Simulation summary

Task: estimate the PBE0-D3(BJ)//ωB97X-D3(BJ) result for the gas-phase dissociative ionization e⁻ + Sn(NHMe)4 → Sn(NHMe)3 + NHMe⁺ (rearranged) + 2 e⁻ (remark: not checked against measurements).
Answer: thermochemical onset at 0 K 8.61 eV

Q: What does r²SCAN give for N_O in amorphous In-Ga-Zn-O (In:Ga:Zn = 5:1:6) (at an O site with original Zn–O bonds of 2.02 and 2.03 Å and In–O bonds of 2.17 and 2.19 Å) (remark: a learned potential made the glass; not checked against measurements, and a related check on crystals missed; one site in one model; in a larger cell the conduction band may take its electrons)?
A: The transition level (+/-) above Ev is 0.84 eV.

Task: estimate the PBEsol ΔSCF on r2SCAN+rVV10 geometries result for a C atom (bonded to 3 H and C; one of 4 alike) of gaseous tetraethoxohafnium (Hf(OEt)4) (isolated molecule) (remark: its lab check passed, but lacked some of these elements).
Answer: C 1s core-electron binding energy (CEBE) relative to vacuum after calibration to a single measured line 290.36 eV and C 1s binding energy shift relative to C bonded to 4 H in gas-phase CH4 -0.48 eV

Q: What does r2SCAN+rVV10 give for one NH3 molecule in H-free amorphous silicon oxycarbide with 9 at.% C (Si42C10O64 model) (at one cell's bottleneck, in a ring of 9 Si, 2 C and 7 O atoms, centred 1.71 Å from the nearest atom of the undisturbed glass, closest contact N to Si 1.90 Å, at the transition state) (remark: the glass is a bond-switching model; for the intact gas, which may also react with the glass)?
A: The harmonic vibrational frequency of the guest's 7th highest mode with the glass atoms frozen is 950 cm⁻¹, the harmonic vibrational frequency of the guest's 8th highest mode with the glass atoms frozen is 790 cm⁻¹, the harmonic vibrational frequency of the guest's 9th highest mode with the glass atoms frozen is 550 cm⁻¹, the harmonic vibrational frequency of the guest's 10th highest mode with the glass atoms frozen is 390 cm⁻¹ and the harmonic vibrational frequency of the guest's 11th highest mode with the glass atoms frozen is 290 cm⁻¹.